Computed values

r2SCAN meta-GGA gives one F atom replacing one O atom in amorphous In-Ga-Zn oxide (In:Ga:Zn atomic ratio 4:2:3) (first shell of the O site before the defect is introduced: Ga at 1.83 Å, Zn at 2.03 Å, In at 2.18 Å) (remark: a learned potential made the glass; not checked against measurements; one site in one model) a Fermi level, counted upwards from the conduction band minimum, at which the ion takes two electrons and parts into a neutral O vacancy and a distant ion (charge +1) of 0.92 eV.

HSE06 (relaxed in HSE06) predicts that F on O's site in amorphous InGaZnO4 of low density (5.53 g/cm³) (at an O site originally bonded to Ga at 1.87 Å, In at 2.11 Å, In at 2.24 Å, In at 2.42 Å) (remark: a learned potential made the glass; not checked against measurements; one site in one model; includes a lasting rearrangement of the glass) has a Fermi level, counted upwards from the conduction band minimum, at which the ion takes two electrons and parts into a neutral O vacancy and a distant ion (charge +1) of 0.47 eV.

HSE06 hybrid DFT predicts that one F atom replacing one O atom in amorphous In-Ga-Zn oxide (In:Ga:Zn atomic ratio 1:3:6) (O site, pre-defect nearest-neighbor distances 1.92 Å (Zn), 1.97 Å (Zn), 2.03 Å (Ga), 2.23 Å (In)) (remark: a learned potential made the glass; not checked against measurements; one site in one model; a lower form of another sort isn't counted) has a Fermi level, counted upwards from the conduction band minimum, at which the ion takes two electrons and parts into a neutral O vacancy and a distant ion (charge +1) of 0.42 eV.

HSE06 (relaxed in HSE06) gives one Cl atom replacing one O atom in amorphous In-Ga-Zn oxide (In:Ga:Zn atomic ratio 3:1:1) (O site originally coordinated by three In atoms at 2.06, 2.06 and 2.17 Å) (remark: a learned potential made the glass; not checked against measurements; one site in one model) a Fermi level, counted upwards from the conduction band minimum, at which the ion takes two electrons and parts into a neutral O vacancy and a distant ion (charge +1) of 0.39 eV.

HSE06 hybrid DFT predicts that a substitutional fluorine impurity (F_O) in an amorphous oxide of In and Ga in the atomic ratio 2:1 (at an O site with original Ga–O bonds of 1.87 and 1.89 Å and In–O bonds of 2.41 and 2.47 Å) (remark: a learned potential made the glass; not checked against measurements; one site in one model; includes a lasting rearrangement of the glass) has a Fermi level, counted upwards from the conduction band minimum, at which the ion takes two electrons and parts into a neutral O vacancy and a distant ion (charge +1) of 0.97 eV.

r2SCAN meta-GGA predicts that a substitutional fluorine impurity (F_O) in an amorphous oxide of Ga and Zn in the atomic ratio 1:1 (on a threefold-coordinated O site with Ga (1.85, 1.89 Å) and Zn (1.97 Å) neighbors in the pristine host) (remark: a learned potential made the glass; not checked against measurements; one site in one model; a lower form exists) has a Fermi level, counted upwards from the conduction band minimum, at which the ion takes two electrons and parts into a neutral O vacancy and a distant ion (charge +1) of 0.41 eV.